Computed values

DFT (r2SCAN) gives the (110) surface plane of diplatinum silicide (No. 139) (16.7 Å slab, relaxed in the 1×1 cell, cut between atomic planes 1.39 Å apart, with Pt outermost on one side and Si on the other, on the side cut with Si outermost, for the outermost Si atom) an out-of-plane displacement Δz from the bulk site (positive outward) of -0.12 angstrom, an in-plane displacement from the bulk position of 0.00 angstrom, a net Bader charge of 1.14 e and a d<sub>min</sub>(Si-Pt) of 2.382 angstrom.
DFT (r2SCAN) gives the N<sub>i</sub> defect in rhenium (No. 194) (most stable site, N next to 6 Re) a d<sub>min</sub>(N-Re) of 2.05 angstrom and a separation of the nitrogen atom from the closest ideal N-neighboring rhenium lattice site of 1.95 angstrom.
r2SCAN on HSE06 geometries gives the Cr<sub>B</sub> defect in c-boron nitride (charge 0, spin 3/2, about C2v symmetry, nucleus: N with 3 B at 1.53 Å and 1 Cr at 1.82 Å, 1.82 Å from the atom with the most spin, mean of 2 alike) (remark: in a test radical the isotropic part was over 25% off the all-electron value) an isotropic hyperfine parameter A<sub>iso</sub> of ¹⁴N of -2.78 MHz and an axial part b of the ¹⁴N hyperfine interaction (A∥ = a<sub>iso</sub> + 2b) of -0.59 MHz.
DFT (PBEsol) gives the band of the antisymmetric N-C stretch of CH3 bonded to N (mixed with the rock of CH3 bonded to N; the lower in wavenumber of 2 such; one mode per cell) at the reacting site before the step NMe2* + H* → HNMe2 (earlier: HNMe2 dissociates at a bond to H) on clean Rh(111) (1.0 nm² cell) (remark: not checked against measurements) an infrared intensity per cell for polarization perpendicular to the surface of 0.0 km/mol.
PBEsol on HSE06 geometries gives Ti<sub>Hf</sub>–C<sub>O</sub> in o-hafnia (No. 29) (charge +1, spin 1/2, on the O site with 3 Hf at a mean 2.10 Å, about C1 symmetry, nucleus: Hf with 7 O at 2.04 to 2.42 Å, 3.23 Å from the atom with the most spin) (remark: this charge is never the stable one; the electron may be partly the host's own) an atomic spin population (Voronoi partitioning) of 0.009 electrons.
rev-vdW-DF2 predicts that COH on Al/Cu-terminated η2-CuAl(001) (axis setting b < c < a) has a shortest interfacial C–Al bond, adsorbate C to surface Al of 1.99 angstrom, a shortest interfacial C–Cu bond, adsorbate C to surface Cu of 2.18 angstrom, a shortest interfacial O–Al bond, adsorbate O to surface Al of 1.97 angstrom, a C–O bond distance in the adsorbate of 1.56 angstrom and an O–H bond distance in the adsorbate of 0.98 angstrom.
r2SCAN-D4//ωB97X-D3(BJ) gives gaseous Ni(dmae)2 (name: bis(2-dimethylaminoethoxo)nickel) a S–T gap E<sub>triplet</sub> − E<sub>singlet</sub> (without ZPVE) of 0.23 eV.
r2SCAN on r2SCAN+rVV10 geometries predicts that the reaction Si-O + HCl → Si-Cl + H-O of one molecule with one Si-O bond in amorphous SiOCN network in which 11% of the atoms are hydrogen (simulation cell Si<sub>40</sub>O<sub>40</sub>N<sub>18</sub>C<sub>10</sub>H<sub>14</sub>) (at one 1.62 Å bond picked for a low transition state, with the attacked Si bonded to 3 O and 1 N, and the leaving O to 2 Si at an angle of 111° to the bond) (remark: the same calculation in r2SCAN+rVV10 missed its lab check on reaction energies; the glass is a bond-switching model; the attacked bond doesn't fully break) has an energy of the product minus that of the free molecule plus the empty glass of 0.43 eV.